Calculated properties

Compound	Symmetry	Case	Functional	Remark	Result
W2Hf2N3	Imm2	-	LAK	doubtful: it includes the strain energy of another functional's geometry	formation energy -0.80 eV/atom
Ni4FeCu	Pmmm	-	MACE-MPA-0 (machine-learned potential)	without LO-TO splitting	highest zone-center phonon 251 cm-1
AlNiCoTi	P4222	-	HISS	-	theoretical band gap 0.00 eV
AuPSe2	Pm	-	r2SCAN+D3(BJ)	doubtful: the gap is so narrow that the bands may be crossed or inverted	theoretical band gap 0.09 eV
Rh12V3Ti	Im-3m	-	PET-MAD-S 1.6 (machine-learned potential)	without LO-TO splitting	highest zone-center phonon 255 cm-1
GaRhCr	P3m1	-	r²SCAN	-	magnetic moment 1.12 μB/atom
CrFCl2	Immm	-	DD-r2SCANH	-	magnetic moment 0.75 μB/atom
Cs2Te5	C2/m	-	PET-OMAD-S (machine-learned potential)	-	bulk modulus 17 GPa
CHBr3	P63	at 3 GPa	LDA	-	theoretical smallest direct gap 3.183 eV
Ti2ZrBa3O9	Pmm2	+1% (010) biaxial strain	HSE06	-	theoretical smallest direct gap 4.042 eV
PtPdSi2	P21/m	-3% biaxial strain in the (100) plane, other dimensions held	SCAN	-	theoretical band gap 0.00 eV
CuAgS3	C2	-	PBEsol	-	theoretical band gap 0.00 eV